* rock-salt manganese(II) selenide: r²SCAN shifted to the HSE06 gap refractive index at long wavelengths 2.81, electronic permittivity 7.87, refractive index at 589 nm 3.03, onset of direct absorption at 1 per μm 3.08 eV, calculated onset above band gap 0.77 eV, onset of direct absorption at 10 per μm 3.27 eV; vs measured: refractive index = 3.12 (at 589 nm), electronic permittivity = 8 (α, between 0.1 and 1.0 eV, infrared reflectivity dispersion analysis)
* Li2ZnSnO4 in Pc: r²SCAN electron mass (at 5° from a) 0.38 m_e, electron mass (along b) 0.40 m_e, electron mass (at 5° from the normal to the ab plane) 0.42 m_e